Simulation summary

Hf3NbAl8 (space group Cm) / r2SCAN / density of states within about 0.4 eV of the Fermi energy 0.386 states/eV per atom
orthorhombic HfNbTi2O8 (space group No. 65) / HSE06 / density of states within about 0.4 eV of the Fermi energy 0.104 states/eV per atom / spin polarisation near the Fermi level 92.84 % / highest spin magnetic moment among all atomic sites 0.359 Bohr magnetons
TiMoGe4 (space group F222) / vdW-DF3-opt1 / density of states within about 0.4 eV of the Fermi energy 0.485 states/eV per atom
MnRu7Si4 (space group Cc), far pair / LDA / density of states within about 0.4 eV of the Fermi energy 0.803 states/eV per atom / spin polarisation near the Fermi level -2.08 % / net μ_spin per cell 4.664 Bohr magnetons / highest spin magnetic moment among all atomic sites 2.301 Bohr magnetons
triclinic ordered PtSe1.8Te0.2 (space group No. 1) / PBEsol / density of states within about 0.4 eV of the Fermi energy 0.292 states/eV per atom
La4AgGa (space group P4/mcc), neutral Ga-on-La antisite, 24-atom cell / r2SCAN / density of states within about 0.4 eV of the Fermi energy 1.125 states/eV per atom
hexagonal Sr5Bi3 (space group No. 193), Pb at the Bi position (PbBi), 1 out of 12 / PBEsol / density of states within about 0.4 eV of the Fermi energy 0.327 states/eV per atom
FeCoNi2 (space group P4/mmm), neutral Ni vacancy, 32-atom cell / PBEsol / density of states within about 0.4 eV of the Fermi energy 0.888 states/eV per atom / spin polarisation near the Fermi level -45.95 % / net μ_spin per cell 43.99 Bohr magnetons / highest spin magnetic moment among all atomic sites 2.764 Bohr magnetons
tetragonal YCu4P2 (space group No. 136), neutral missing Y atom (VY), 28 atoms per supercell / r2SCAN / density of states within about 0.4 eV of the Fermi energy 0.221 states/eV per atom
tetragonal Y2Au4ZnGa3 (space group No. 115) / r2SCAN / density of states within about 0.4 eV of the Fermi energy 0.443 states/eV per atom
tetragonal NiSiGe (space group No. 123) / r2SCAN / density of states within about 0.4 eV of the Fermi energy 0.292 states/eV per atom
Ba2MgAg3Zn4 (space group P-4m2), neutral Ag interstitial, 30-atom cell / r2SCAN+SOC / density of states within about 0.4 eV of the Fermi energy 0.519 states/eV per atom
orthorhombic Sr2Cu4GeAs3 (space group No. 21), Hf at the Sr position (HfSr), 1 out of 6 / GAM / density of states within about 0.4 eV of the Fermi energy 0.250 states/eV per atom
Ta2WMoSe8 (space group P3m1), S substituting for Se (site 1 of 8), 1 in 24 / HISS / density of states within about 0.4 eV of the Fermi energy 0.282 states/eV per atom
Pd3Au2Al (space group C2/m), neutral Al vacancy, 36-atom cell / PBEsol / density of states within about 0.4 eV of the Fermi energy 0.345 states/eV per atom
cubic V7Rh (space group No. 229), Fe at the Rh position (Fe(Rh)), 1 out of 4 / TM / density of states within about 0.4 eV of the Fermi energy 1.248 states/eV per atom
orthorhombic ordered In0.25Ga0.75As0.5Sb0.5 (space group No. 25), neutral missing Sb atom (VSb) (next to 2 Ga and 2 In), 32 atoms per supercell / r2SCAN / density of states within about 0.4 eV of the Fermi energy 0.118 states/eV per atom
tetragonal LaZr8 (space group No. 139), neutral missing Zr atom (VZr) (next to 1 La and 11 Zr), 27 atoms per supercell / PBEsol / density of states within about 0.4 eV of the Fermi energy 1.329 states/eV per atom
hexagonal TiCu3Al2 (space group No. 194) / r2SCAN / density of states within about 0.4 eV of the Fermi energy 0.445 states/eV per atom
orthorhombic La4SbSe2S (space group No. 74) / LDA / density of states within about 0.4 eV of the Fermi energy 0.446 states/eV per atom
rhombohedral VMoMnFeAl (space group No. 160) / r2SCAN / density of states within about 0.4 eV of the Fermi energy 0.553 states/eV per atom
tetragonal Co2NiCuAl4 (space group No. 123), neutral missing Co atom (VCo), 32 atoms per supercell / BEEF-vdW / density of states within about 0.4 eV of the Fermi energy 0.475 states/eV per atom / spin polarisation near the Fermi level -8.17 % / net μ_spin per cell 2.718 Bohr magnetons / highest spin magnetic moment among all atomic sites 0.610 Bohr magnetons
trigonal CV2 (space group No. 164) / HSE06 (remark: doubtful: the average over energy may be far from the value at the Fermi level itself, and can even change the other way) / density of states within about 0.4 eV of the Fermi energy 0.347 states/eV per atom
CsCl-type RuSi (space group No. 221) / TASK / density of states within about 0.4 eV of the Fermi energy 0.150 states/eV per atom